Formula	System	Theory	Remark	Result
an isolated pair of neutral As and Nb atoms	lowest electronic state found, head-on collision, by centre-of-mass energy	scalar-relativistic CCSD(T)	not checked against measurements	distance of closest approach r$_0$ at E = 1000 eV 0.620 angstrom; distance of closest approach r$_0$ at E = 3000 eV 0.4433 angstrom
selenium–osmium neutral-atom pair in isolation	lowest-lying state found, central collision (b = 0), energy in the centre-of-mass frame	scalar-relativistic LDA	not checked against measurements; lacks spin-orbit coupling, which matters here	distance of closest approach r$_0$ at E = 1 eV 1.685 angstrom; distance of closest approach r$_0$ at E = 3 eV 1.640 angstrom; distance of closest approach r$_0$ at E = 10 eV 1.531 angstrom; distance of closest approach r$_0$ at E = 30 eV 1.369 angstrom; distance of closest approach r$_0$ at E = 100 eV 1.141 angstrom
scandium–hafnium neutral-atom pair in isolation	lowest-lying state found, central collision (b = 0), energy in the centre-of-mass frame	scalar-relativistic CCSD(T)	not checked against measurements; lacks spin-orbit coupling, which matters here	distance of closest approach r$_0$ at E = 10 eV 1.581 angstrom; distance of closest approach r$_0$ at E = 30 eV 1.347 angstrom
an isolated pair of neutral H and Lu atoms	lowest electronic state found, head-on collision, by centre-of-mass energy	scalar-relativistic Hartree-Fock	not checked against measurements	distance of closest approach r$_0$ at E = 1000 eV 0.2204 angstrom; distance of closest approach r$_0$ at E = 3000 eV 0.1266 angstrom